DFT results

When a Ca2CuO2Cl2(100) slab [I4/mmm] (film thickness 5.7 Å) is calculated with r2SCAN meta-GGA, the mean distance to the nearest neighbour is 2.301 Å, the distance between the film's outermost nuclei is 4.007 Å and the shortest distance between two atoms is 1.893 Å.
We ran r2SCAN meta-GGA on the (100) surface of Sc2In3GaN6 [C2/m] (14.4 Å film) and found that its mean distance to the nearest neighbour is 2.144 Å, its distance between the film's outermost nuclei is 12.91 Å and its shortest distance between two atoms is 1.956 Å.
We ran r2SCAN meta-GGA on a Pt2AuGa2(100) slab [P4/mbm] (film thickness 7.4 Å) and found that its mean distance to the nearest neighbour is 2.569 Å, its distance between the film's outermost nuclei is 5.907 Å and its shortest distance between two atoms is 2.511 Å.
We ran r2SCAN meta-GGA on a PdAl2(110) slab [Fm-3m] (film thickness 14.6 Å) and found that its mean distance to the nearest neighbour is 2.522 Å, its distance between the film's outermost nuclei is 12.42 Å and its shortest distance between two atoms is 2.482 Å.
We ran DFT (PBEsol) on a Pu2Ni2In(100) slab [P4/mbm] (film thickness 7.1 Å) (remark: not the ground state) and found that its mean distance to the nearest neighbour is 2.573 Å, its distance between the film's outermost nuclei is 5.833 Å and its shortest distance between two atoms is 2.418 Å.
We ran r2SCAN meta-GGA on a TaVWSi6(010) slab [Fmm2] (film thickness 4.0 Å) and found that its mean distance to the nearest neighbour is 2.455 Å, its distance between the film's outermost nuclei is 2.446 Å and its shortest distance between two atoms is 2.404 Å.
We ran r2SCAN meta-GGA on the (10-10) surface of Sc2GeN [P63/mmc] (13.9 Å film) and found that its mean distance to the nearest neighbour is 2.333 Å, its distance between the film's outermost nuclei is 12.82 Å and its shortest distance between two atoms is 2.129 Å.
We ran r2SCAN meta-GGA on a Li4BaBi2(10-10) slab [R-3m] (film thickness 4.2 Å) and found that its mean distance to the nearest neighbour is 2.781 Å and its shortest distance between two atoms is 2.508 Å.
When a D019 Ti3Sn(10-11) slab (film thickness 10.3 Å) is calculated with r2SCAN meta-GGA, the mean distance to the nearest neighbour is 2.762 Å, the distance between the film's outermost nuclei is 9.350 Å and the shortest distance between two atoms is 2.601 Å.
We ran r2SCAN meta-GGA on a Pd3AuIn(100) slab [Cmcm] (film thickness 9.2 Å) and found that its mean distance to the nearest neighbour is 2.748 Å, its distance between the film's outermost nuclei is 6.931 Å and its shortest distance between two atoms is 2.693 Å.
When a Ti4AuZnC2(11-20) slab [P-6m2] (film thickness 6.1 Å) is calculated with r2SCAN meta-GGA, the mean distance to the nearest neighbour is 2.179 Å, the distance between the film's outermost nuclei is 4.734 Å and the shortest distance between two atoms is 1.970 Å.
We ran DFT (PBEsol) on a (100) slab of NbMo2Al8 (about 14 Å thick, orientation given in the ordered crystal's axes, with copper in place of the outermost aluminum) and found that its mean distance to the nearest neighbour is 2.624 Å, its height between the outermost atoms is 12.78 Å and its distance from a replaced site to the nearest atom of the rest of the film is 2.496 Å.
We ran r2SCAN meta-GGA on the (101) surface of ThAsS [P4/nmm] (10.7 Å film) and found that its mean distance to the nearest neighbour is 2.836 Å, its distance between the film's outermost nuclei is 9.735 Å and its shortest distance between two atoms is 2.661 Å.
When the (110) surface of ZrCoNiSn [F-43m] (4.4 Å film) is calculated with r2SCAN meta-GGA, the mean distance to the nearest neighbour is 2.479 Å, the distance between the film's outermost nuclei is 2.393 Å and the shortest distance between two atoms is 2.382 Å.
We ran r2SCAN meta-GGA on an YRhZn(10-10) slab [P-62m] (film thickness 12.2 Å) and found that its mean distance to the nearest neighbour is 2.681 Å, its distance between the film's outermost nuclei is 10.86 Å and its shortest distance between two atoms is 2.539 Å.
When a MnCoB2(010) slab [Pmc21] (film thickness 4.0 Å) is calculated with r2SCAN meta-GGA, the mean distance to the nearest neighbour is 1.876 Å, the distance between the film's outermost nuclei is 2.840 Å and the shortest distance between two atoms is 1.655 Å.